First-principles data

Within DFT-HSE06, a (111) slab of Tl$_{2}$ReCl$_{6}$ (Fm$\bar{3}$m) (thickness t = 11.2 Å) (remark: not the ground state) is found to have an electron affinity (EA) of 4.11 eV. Within TPSS, a sheet of Na2PdCl6 is found to have an electron affinity (EA) of 5.91 eV.